Simulation summary

Within r2SCAN meta-GGA, orthorhombic PdCo2SiO4 (Fmm2) (biaxial ε∥ = +3%, (001) plane) is found to have a lattice constant a of 6.803 Å, a lattice constant c of 8.154 Å, a density of 5.541 g/cm³, a mean distance to the nearest neighbour of 1.807 Å, a shortest distance from O to its first shell of neighbours of 1.635 Å and a longest distance from O to its first shell of neighbours of 1.644 Å.
triclinic C8H9NOS (P-1) (external pressure of 4.5 GPa) was studied in HSE06+D3, where its lattice constant a equals 5.311 Å, its lattice constant b equals 7.707 Å, its lattice constant c equals 8.832 Å, its density equals 1.715 g/cm³, its mean distance to the nearest neighbour equals 1.143 Å and its shortest distance from S to its first shell of neighbours equals 1.658 Å.
Within r2SCAN meta-GGA, monoclinic W2Al2O7 (C2/m) (external pressure of 10 GPa) is found to have a lattice constant a of 6.543 Å, a lattice constant b of 6.936 Å, a lattice constant c of 5.079 Å, a density of 7.846 g/cm³, a mean distance to the nearest neighbour of 1.799 Å and a shortest distance from Al to its first shell of neighbours of 1.744 Å.
rhombohedral InGeP (R3m) was studied in DFT (PBEsol), where its lattice constant a equals 3.580 Å, its lattice constant c equals 17.87 Å, its density equals 5.488 g/cm³ and its mean distance to the nearest neighbour equals 2.620 Å.
rhombohedral Ga4BN2P3 (R3m) was studied in r2SCAN meta-GGA, where its lattice constant a equals 3.531 Å, its lattice constant c equals 43.09 Å, its density equals 4.396 g/cm³ and its mean distance to the nearest neighbour equals 2.046 Å.
orthorhombic Ru4AgIr2 (Imm2) was studied in r2SCAN meta-GGA, where its lattice constant a equals 2.711 Å, its lattice constant b equals 3.811 Å, its lattice constant c equals 19.32 Å, its density equals 14.91 g/cm³, its mean distance to the nearest neighbour equals 2.654 Å and its shortest distance from Ag to its first shell of neighbours equals 2.711 Å.
tetragonal Al4Hf2Y (I4/mmm) (biaxial ε∥ = +0.8%, (001) plane) was studied in r2SCAN meta-GGA, where its lattice constant a equals 7.045 Å, its lattice constant c equals 5.718 Å, its density equals 6.480 g/cm³, its mean distance to the nearest neighbour equals 2.810 Å, its shortest distance from Y to its first shell of neighbours equals 3.056 Å and its longest distance from Y to its first shell of neighbours equals 3.056 Å.
tetragonal AlCuTi4 (P4/mmm) (biaxial ε∥ = +1.5%, (110) plane) was studied in r2SCAN meta-GGA, where its lattice constant a equals 2.918 Å, its lattice constant c equals 11.40 Å, its density equals 4.828 g/cm³, its mean distance to the nearest neighbour equals 2.756 Å, its shortest distance from Al to its first shell of neighbours equals 2.837 Å and its longest distance from Al to its first shell of neighbours equals 2.918 Å.